Simulation summary

## orthorhombic Li<sub>2</sub>Na<sub>2</sub>HfTe<sub>4</sub> (C222)
HSE results
heat of formation: -0.9 eV per atom

## MgSiO3 post-perovskite (Cmcm)
rSCAN results
heat of formation: -2.9 eV per atom
measured: MgSiO3 (enstatite, Pbca): formation enthalpy = -1547.8 kJ/mol (298 K)

## Cd2GeO4 (C2/m)
SevenNet-l3i5+D3(BJ) (machine-learned potential) results
heat of formation: -1.3 eV per atom

## hexagonal Ti<sub>3</sub>C<sub>2</sub>P (P6<sub>3</sub>/mmc)
GGA-PBEsol results
heat of formation: -1.1 eV per atom

## cubic PdIn<sub>2</sub> (Fm-3m)
DFT-LDA results
heat of formation: -0.4 eV per atom

## tetragonal CaGe<sub>2</sub>Ir<sub>2</sub> (I4/mmm)
GGA-PBEsol results
heat of formation: -0.5 eV per atom

## AuPSeS (P1)
MACE-MPA-0+D3(BJ) (machine-learned potential) results
heat of formation: -0.1 eV per atom

## tetragonal HfNi<sub>2</sub>Cu (P4/mmm)
GGA-PBEsol results
heat of formation: -0.3 eV per atom

## InGeSbS (P3m1)
mBEEF results
remark: doubtful: it includes the strain energy of another functional's geometry
heat of formation: -0.2 eV per atom

## orthorhombic HgZn<sub>3</sub>SeTe<sub>3</sub> (Amm2)
GGA-PBEsol results
heat of formation: -0.3 eV per atom

## orthorhombic Ru<sub>3</sub>Al<sub>2</sub>Si (Cmmm)
r2SCAN+rVV10 results
heat of formation: -0.8 eV per atom

## trigonal VSTe (P3m1)
HSE06+D3(BJ) results
remark: doubtful
heat of formation: -0.9 eV per atom

## triclinic SrPtSe<sub>6</sub> (P-1)
PBEsol+SOC results
remark: doubtful: it includes the strain energy of another functional's geometry
heat of formation: -0.5 eV per atom

## trigonal CrZrAs<sub>2</sub> (P-3m1)
HSE results
heat of formation: -0.9 eV per atom

## monoclinic TaMoW<sub>2</sub> (P2/m)
r2SCAN+SOC results
heat of formation: -0.1 eV per atom

## tetragonal Al<sub>2</sub>AgCu<sub>5</sub> (P4/mmm)
r²SCAN results
heat of formation: -0.1 eV per atom

## rhombohedral ScKSe<sub>2</sub> (R3m)
HSE results
heat of formation: -1.7 eV per atom

## monoclinic Sc<sub>2</sub>AlN<sub>3</sub> (C2/m)
r²SCAN results
heat of formation: -1.8 eV per atom

## tetragonal AuInAt<sub>4</sub> (I-4)
HSE results
remark: doubtful: it includes the strain energy of another functional's geometry
heat of formation: -0.7 eV per atom

## orthorhombic PtGeSi (Imm2)
GGA-PBEsol results
heat of formation: -0.1 eV per atom

## PbBi2S4 (R-3m)
rVV10 results
heat of formation: -0.6 eV per atom

## GeSi7C8 (P-4m2)
r²SCAN results
heat of formation: -0.3 eV per atom

## cubic HfRuNiAl (F-43m)
HSE results
heat of formation: -0.7 eV per atom

## orthorhombic Si<sub>3</sub>Ge<sub>5</sub> (Pmm2)
r²SCAN results
heat of formation: 0.0 eV per atom

## trigonal In<sub>6</sub>P<sub>2</sub>AsSb<sub>3</sub> (P3m1)
r2SCAN+rVV10 results
heat of formation: -0.2 eV per atom

## orthorhombic HfAgPtPd (Pmmm)
SevenNet-l3i5 (machine-learned potential) results
remark: doubtful: it relaxed to a cell whose proportions differ from the given one's by over 8%
heat of formation: -0.6 eV per atom

## HfPd2Au (I4/mmm)
rVV10 results
heat of formation: -0.7 eV per atom

## Mn2Fe4Al3Sn3 (Imm2)
GGA-PBEsol results
heat of formation: -0.1 eV per atom

## tetragonal ZrNiGe (P4/nmm)
rSCAN results
heat of formation: -0.8 eV per atom

## orthorhombic SrBi<sub>2</sub>S<sub>4</sub> (Cmcm)
r²SCAN results
heat of formation: -1.0 eV per atom

## tetragonal HfTi<sub>3</sub> (P4/mmm)
OFR2 results
heat of formation: 0.1 eV per atom

## orthorhombic ScHf<sub>3</sub>Ti<sub>2</sub> (Amm2)
GGA-PBEsol results
heat of formation: 0.0 eV per atom